DFT results

the gas-phase reaction TaCl3(OH)2 → TaCl2(OH)2 + Cl was studied in a collision-limit estimate on CCSD(T)//PBE0-D3(BJ) (remark: not checked against measurements), where its upper limit of log10 k∞ (k∞ in s⁻¹) at 200 °C equals -25.6, its upper limit of log10 k∞ (k∞ in s⁻¹) at 300 °C equals -18.1 and its upper limit of log10 k∞ (k∞ in s⁻¹) at 400 °C equals -12.9.

the gas-phase reaction BCl2(OtBu) → BCl(OtBu) + Cl was studied in a collision-limit estimate on r²SCAN-D4//PBE0-D3(BJ) (remark: not checked against measurements), where its upper limit of log10 k∞ (k∞ in s⁻¹) at 200 °C equals -35.2, its upper limit of log10 k∞ (k∞ in s⁻¹) at 300 °C equals -26.0 and its upper limit of log10 k∞ (k∞ in s⁻¹) at 400 °C equals -19.6.

the gas-phase reaction La(OH)3 → La(OH)2 + OH was studied in a collision-limit estimate on ωB97M-V//PBE0-D3(BJ) (remark: not checked against measurements), where its upper limit of log10 k∞ (k∞ in s⁻¹) at 200 °C equals -39.3, its upper limit of log10 k∞ (k∞ in s⁻¹) at 300 °C equals -29.4 and its upper limit of log10 k∞ (k∞ in s⁻¹) at 400 °C equals -22.5.

Within a collision-limit estimate on ωB97M-V//PBE0-D3(BJ), the gas-phase reaction SiMe3(NHSiMe3) → SiMe2(NHSiMe3) + Me (remark: not checked against measurements) is found to have an upper limit of log10 k∞ (k∞ in s⁻¹) at 200 °C of -24.6, an upper limit of log10 k∞ (k∞ in s⁻¹) at 300 °C of -17.1 and an upper limit of log10 k∞ (k∞ in s⁻¹) at 400 °C of -11.8.